formula & symmetry & theory & formation energy [eV atom⁻¹] \\
\hline
tetragonal PbSrZr$_2$O$_6$ & P4/mmm & PBEsol & -2.91 \\